Calculated properties

crystal & symmetry & system & functional & remark & result \\
\hline
amorphous gallium-zinc oxide (5:1 Ga:Zn) & - & Ga atom (bonded to 5 O at 1.86 to 2.13 Å) (the higher in coupling of 2 such), quenched sample no. 8, free of defects & LAK on r²SCAN geometries & such values missed their lab check; a learned potential made the glass & quadrupole coupling C_Q of ⁷¹Ga -14.3 MHz \\
TiAl & P4/mmm & cleavage on the (101) plane, L10 structure, cut between atomic planes 1.42 Å apart, with Ti and Al outermost on both sides & PBEsol on rescaled r²SCAN geometries & not checked against measurements; may be of another magnetic state & relaxed work of separation (both faces together, in the 1×1 cell) 4.53 J/m²; rigid work of separation (both faces together, unrelaxed) 4.60 J/m²; peak traction (in rigid separation, estimated at r2SCAN's peak opening) 25.9 GPa \\
α-cristobalite SiO$_{2}$(101) surface with 4.9 single silanols/nm² & - & etch step (*O)SiF2(CH3) + HF(g) → *OH + SiF3(CH3)(g) (HF breaking the last Si-O back bond), cell area 1.63 nm² & transition-state theory on HSE06-D3(BJ)//r²SCAN+rVV10 with a ωB97M-V cluster correction & r2SCAN+rVV10 missed its lab check on barriers & log10 of the rate of crossing the barrier in s⁻¹ (from the gas at 1 Torr, per free site, 25 °C) -9.9; log10 of the rate of crossing the barrier in s⁻¹ (from the gas at 1 Torr, per free site, 250 °C) -4.8; log10 of the rate of crossing the barrier in s⁻¹ (from the gas at 1 Torr, per free site, 600 °C) -2.0; log10 of the rate constant of crossing the barrier in s⁻¹ (from the adsorbed state, 25 °C) -8.6; log10 of the rate constant of crossing the barrier in s⁻¹ (from the adsorbed state, 250 °C) 0.2; log10 of the rate constant of crossing the barrier in s⁻¹ (from the adsorbed state, 600 °C) 4.8 \\
a shorted capacitor of tetragonal (P42/nmc) HfO2 (100) between N-ended TiN(111) electrodes & - & 8 cation planes thick, clamped to the polar phase's lattice, pseudocubic indices, fourfold axis in the plane along the polar phase's long axis, rock-salt TiN strained to fit the film, abrupt single-domain model & PBEsol with a finer k-mesh on r²SCAN+rVV10 geometries & not checked against measurements; an electrode reconstructed; an electrode reconstructed in the reference capacitor & energy relative to the same capacitor with a polar film 113 meV per formula unit \\
bare α-Al2O3(1-102) & - & ordered monolayer of the sulfonic acid C10H5F17O3S (R-SO3H → RSO3* + H*, R = 1H,1H,2H,2H-perfluorodecyl, H* on a surface anion) & optB88-vdW on rev-vdW-DF2 geometries & this kind of calculation missed its lab check & packing density with the lowest energy per molecule (out of 2.05, 2.74 and 3.08) 2.74 molecules/nm² \\
one Br atom on free-standing monolayer 1H-WSe$_{2}$ lacking two Se atoms, one from each face and as near each other as possible & - & atom at the site where it lands & rev-vdW-DF2 on r²SCAN+rVV10 geometries & - & net spin moment 1 μB \\
rutile MgF$_{2}$ & P4$_{2}$/mnm, tetragonal & chromium interstitial defect (Cr$_{\mathrm{i}}$) & r2SCAN & this charge state isn't settled & distance from the Cr atom to its nearest neighbour, F (charge +3) 1.88 Å; distance from the Cr atom to its nearest neighbour, F (charge 0) 1.91 Å; distance from the Cr atom to its nearest neighbour, F (charge -1) 2.13 Å \\
polar orthorhombic (Pca21) ZrO$_{2}$ with Sn on 6.25% of the cation sites & - & (001)-oriented film, ε = -2% (biaxial), one Zr$_{30}$Sn$_{2}$O$_{64}$ special quasirandom structure, monodomain, x1 along the long cell axis, x3 along P referenced to fluorite & r²SCAN+rVV10 & not checked against measurements & elastic constant C11 435 GPa; elastic constant C22 390 GPa; elastic constant C33 401 GPa; elastic constant C23 145 GPa; elastic constant C13 130 GPa; elastic constant C12 192 GPa \\